Calculated properties

r2SCAN predicts that I trapped at a vacancy in Pt in Fm-3m (I next to 12 Pt, including the vacancy's formation, I taken from HI with release of H2) (remark: not checked against measurements; run without spin, though r2SCAN would give the crystal moments) has a heat of solution without zero-point correction of 2.64 eV and a solution energy E_sol including zero-point energy of 2.65 eV.

r2SCAN gives the (112)[1-10] symmetric tilt grain boundary in C11b MoSi2 (uniaxially strained along the GB normal at 0 K with no lateral relaxation, 42-site bicrystal, minimum width 4.5 Å, GB spacing 14 Å) (remark: not checked against measurements) an ideal tensile strength change with respect to the single crystal strained the same way in a minimal cell of -36.2 %.

r2SCAN+rVV10 predicts that a free-standing (100) film of 6 cation layers cut from polar orthorhombic (Pca21) ZrO2 (polar axis c, 1×2 cell, bare, doped with 1 Si for Zr per 51 Å² cell, dopants in the second cation layer) (remark: not checked against measurements; includes the doped film's leaving its phase) has a dopant-induced mean bond-vector change of cation layer 1 (layers counted from the face near the dopants) of 0.35 angstrom, a dopant-induced mean bond-vector change of cation layer 2 (layers counted from the face near the dopants) of 0.43 angstrom, a dopant-induced mean bond-vector change of cation layer 3 (layers counted from the face near the dopants) of 0.38 angstrom, a dopant-induced mean bond-vector change of cation layer 4 (layers counted from the face near the dopants) of 0.38 angstrom, a dopant-induced mean bond-vector change of cation layer 5 (layers counted from the face near the dopants) of 0.31 angstrom and a dopant-induced mean bond-vector change of cation layer 6 (layers counted from the face near the dopants) of 0.20 angstrom.

rev-vdW-DF2 on r2SCAN+rVV10 geometries gives V single atom on free-standing 1H-phase MoS2 monolayer with one Re dopant occupying one Mo site (remark: the same calculation in r2SCAN+rVV10 missed its lab check; a lower state that displaces an atom of the sheet isn't counted) a binding strength at the deepest site, measured from the isolated atom (positive if bound) of 3.90 eV and an energy of the lowest-energy site referenced to the adatom on the pristine sheet of -1.24 eV.